beta-Ga2O3 (C2/m), Al on Ga's site next to interstitial H, charge +1, at a 6-fold site of Ga, Cs symmetry by RPBE at r2SCAN's lattice => hydrogen–oxygen bond distance in the defect center 0.980 angstrom, H···A distance (A = nearest acceptor faced by the defect H, here O) 2.132 angstrom, average distance between the defect Al atom and 3 neighboring O atoms 1.889 angstrom